r²SCAN predicts that Zr4SnN2S (P-6m2) has a rigidity modulus of 81.3 GPa, an elastic modulus (E) of 209 GPa, a Poisson's ratio of 0.28, a crystal density of 6.97 g/cm^3, a modulus of hydrostatic compression of 160 GPa and a universal anisotropy factor A_U of 0.25.

r2SCAN + SOC predicts that potassium silicide (P-43n) has a spin-splitting energy ΔE (VB) of 0.00 meV and a CB spin splitting of 0.00 meV.

r2SCAN+U predicts that Bi5Cu2O12 (C2/m) has a Bader partial charge averaged over Bi sites of 2.14 e, a Bader partial charge averaged over Cu sites of 1.42 e and a Bader partial charge averaged over O sites of -1.13 e.

r²SCAN gives CaLaCuGa (F-43m) an unscreened intraband plasma energy of 4.33 eV, a lowest-energy plasmon of 11.18 eV, a solar absorptance of an opaque sample of 43 %, a visible light transmittance of a 10 nm film of 21 % and an average interband contribution to Im(ε) in the 800–2500 nm range of 23.

r2SCAN+rVV10 shifted to the HSE06 gap gives C10H18BF3NO3PS (P-1) a photon energy at which the direct absorption coefficient reaches 1 μm⁻¹ of 4.43 eV, a calculated onset energy in excess of the band gap E_g of 0.03 eV, a photon energy at which the direct absorption coefficient reaches 10 μm⁻¹ of 4.44 eV, an α_dir(589 nm) of 0.00 per μm and an ideal solar cell efficiency for a 0.5 μm thick absorber with direct absorption only of 0.0 %.

r2SCAN+rVV10 predicts that the 237Np Mössbauer spectrum of Na2CaNpSe4 (P2/m) has an isomeric shift of Np referred to NpAl2 of 0.00 mm/s.

r²SCAN predicts that NaTlO2 (R-3m) has a hydrostatic pressure coefficient of the energy gap of 27.6 meV/GPa, a calculated volume deformation potential of the band gap a_V of -2.37 eV, a calculated dE_g^dir/d ln V of -2.88 eV and a modulus of hydrostatic compression of 85.6 GPa.

r2SCAN+U shifted to the HSE06 gap gives MnHfO4 (P2/c) a zero-frequency electronic refractive index of 2.38, an optical dielectric constant of 5.66, a real refractive index (589 nm) of 2.49, a long-wavelength refractive-index anisotropy of 0.132, an optical birefringence at 589 nm of 0.150 and a reciprocal dispersive power of 17.

r²SCAN predicts that Rh2SbTe (P-6m2) has a Bader partial charge averaged over Rh sites of -0.33 e, a Bader partial charge averaged over Sb sites of 0.51 e and a Bader partial charge averaged over Te sites of 0.14 e.

r²SCAN gives TaNbPd6 (Pmm2) a Ta-site V_zz of 12.5 ×10²¹ V/m², a (V_xx − V_yy)/V_zz at the Ta site of 0.11, a magnitude of C_Q(Ta) of 955 MHz, a highest nuclear quadrupole resonance frequency of tantalum of 204 MHz, a Nb-site V_zz of 5.41 ×10²¹ V/m² and a (V_xx − V_yy)/V_zz at the Nb site of 0.13.

r2SCAN + SOC predicts that Ac3Mg2TaO9 (P-3m1) has a spin-splitting energy ΔE (VB) of 0.00 meV, a valence-band spin-splitting coefficient α of 0.00 eV Å, a CB spin splitting of 0.00 meV and a spin-splitting coefficient α_CB of 0.00 eV Å.

r²SCAN gives MoNi9In2 (P4/mmm) an unscreened intraband plasma energy of 2.19 eV, a minimum Drude plasma frequency over polarization directions of 1.53 eV, a lowest-energy plasmon of 14.18 eV, a −Re(ε)/Im(ε) at a wavelength of 633 nm of 0.25, a solar absorptance of an opaque sample of 33 % and a visible light transmittance of a 10 nm film of 16 %.

r²SCAN predicts that Hf6NiIr5 (Immm) has a Bader partial charge averaged over Hf sites of 1.72 e, a Bader partial charge averaged over Ni sites of -1.09 e and a Bader partial charge averaged over Ir sites of -1.84 e.

r²SCAN gives La3Co7C2 (R-3m) a ΔH_f of 0.02 eV atom⁻¹.

r²SCAN gives Pd6GeSb (P4/mmm) a plasma energy of 3.67 eV, an RMS Fermi velocity of 4.57 ×10⁵ m/s, a ρ_0 × λ of 17.8 ×10⁻¹⁶ Ω m², a lowest plasma frequency ω_p of 3.49 eV, an ω_p,max of 3.76 eV and a ρ × λ (best axis) of 16.6 ×10⁻¹⁶ Ω m².

r²SCAN predicts that Y5AlSi5 (Cmcm) has a real part of the dielectric constant at a wavelength of 633 nm of 7.1 and an imaginary part of the relative permittivity at 633 nm of 18.

r2SCAN+rVV10 predicts that RbMgAuSe2 (Cmme) has an energy above the hull (EAH) of 0.0 meV/atom, a cohesive energy of the solid of 3.46 eV atom⁻¹, a crystal density of 5.59 g/cm^3 and a formation energy E_f calculated with spin–orbit coupling (SOC) of -1.076 eV atom⁻¹.

r²SCAN gives Nb3Fe8Ir (R3m) a plasma energy of 2.28 eV, an RMS Fermi velocity of 1.69 ×10⁵ m/s, a ρ_0 × λ of 17.8 ×10⁻¹⁶ Ω m², a lowest plasma frequency ω_p of 2.13 eV, an ω_p,max of 2.35 eV and a ρ × λ (best axis) of 16.7 ×10⁻¹⁶ Ω m².

r²SCAN predicts that Ca2Au3In (Imm2) has a Ca 3d partial density of states at the Fermi level per eV per Ca atom of 0.43, an Au 5d partial density of states at the Fermi level per eV per Au atom of 0.073, an In 5s partial density of states at the Fermi level per eV per In atom of 0.071 and an In 5p partial density of states at the Fermi level per eV per In atom of 0.90.

r²SCAN gives Mn3Co (P4/mmm) (remark: metallic, and in good metals electrons carry most of the heat) a Pugh ratio (K/G) of 1.46, a longitudinal sound velocity of 5.29 km s⁻¹, a S-wave velocity V_S of 3.17 km s⁻¹, a Debye sound velocity v_D of 3.50 km s⁻¹, a Debye temperature of 444 K and a lower limit of lattice thermal conductivity of 1.2 W m⁻¹ K⁻¹.

r2SCAN+U predicts that Cr(PO4)F (C2/c) has a mean atomic volume of 11.7 A^3/atom.

r²SCAN predicts that W2Rh5Pt5 (C2/m) has a C_abs/V of a small sphere in water (400–700 nm) of 7.1 μm²/μm³ and a C_abs/V of a small sphere in water (700–1350 nm) of 2.4 μm²/μm³.

r2SCAN+U predicts that CsKPuCl6 (Cc) has a calculated E_g^dir of 1.70 eV and a calculated band gap with SOC of 1.57 eV.

r2SCAN+rVV10 predicts that TlLaSnCl6 (P-31c) has a mean Tl Bader volume of 33.2 Å3, a mean La Bader volume of 21.1 Å3, a mean Sn Bader volume of 22.3 Å3 and a mean Cl Bader volume of 36.0 Å3.